Within PBE, monoclinic RuNbO4 (P21/c) is found to have a highest spin magnetic moment among all atomic sites of 0.249 μ_B.

Within r2SCAN, monoclinic NaHTeO4 (P21/c) (remark: doubtful) is found to have a hole effective mass m_h* harmonically averaged over directions of 4.829 m_0.

Within SevenNet-l3i5 (machine-learned potential), trigonal Pd5CuSn6 (P-3m1) is found to have a formation energy from the elements of -0.42 eV/atom.

Within PBE, tetragonal YLuV2O8 (I-4m2) (+2% biaxial strain in the (001) plane) is found to have a calculated band-gap energy of 2.94 eV.

hexagonal Nb5MoN6 (P-6m2) (-3% biaxial strain in the (0001) plane) was studied in LDA, where its V/N equals 9.8 Å³ per atom.

rutile tin dioxide (P42/mnm) (+2.4% shear strain between [100] and [001]) was studied in PBEsol, where its lowest zone-center optical phonon frequency (negative if imaginary) equals 102.4 cm⁻¹.

Within LDA, cubic BaCaYBiO6 (F-43m) (remark: doubtful) is found to have a hole effective mass m_h* harmonically averaged over directions of 1.299 m_0.

monoclinic VTi3Si2Ge2 (Pm) (+1.2% biaxial strain in the (010) plane) was studied in PBEsol, where its electronic density of states near the Fermi level (within about 0.2 eV) equals 0.532 states/eV per atom, its ΔE vs. the undeformed cell equals 3.154 meV per atom and its avg. in-plane stress (+ = tension) equals 2.881 GPa.

A 2D sheet of MoTe2 (molybdenum ditelluride) was studied in Stillinger-Weber (force field), where its average in-plane Young's modulus Y_2D equals 80.43 N/m.

Within PBEsol, layered perovskite distrontium ruthenate (-4.5% biaxial strain in the (001) plane, other dimensions held) is found to have a calculated band-gap energy of 0.00 eV.

ScGa2N3 (P3m1) was studied in PET-OMat-S (machine-learned potential), where its single-crystal elastic constant C44 equals 57.75 GPa.

Within rev-vdW-DF2, orthorhombic Sn2SbS2Br3 (Cmc21) is found to have a V/N of 29.4 Å³ per atom.

Within PBEsol, rhombohedral Al2PBi (R-3m) is found to have a DOS at E_F of 0.407 states/eV per atom and a ⟨v_F⟩ of 9.905 10⁵ m/s.

tetragonal La2IrIn8 (P4/mmm) (+3.6% biaxial strain in the (001) plane) was studied in r2SCAN, where its electronic density of states near the Fermi level (within about 0.4 eV) equals 0.423 states/eV per atom, its ΔE vs. the undeformed cell equals 24.26 meV per atom and its avg. in-plane stress (+ = tension) equals 3.869 GPa.

Within rev-vdW-DF2, hexagonal TaWSe2Te2 (P-6m2) is found to have a V/N of 23.6 Å³ per atom.

tetragonal ZrNbN2 (I41/amd) (+3% biaxial strain in the (001) plane, other dimensions held) was studied in LDA (remark: doubtful), where its ΔE vs. the undeformed cell equals 43.89 meV per atom.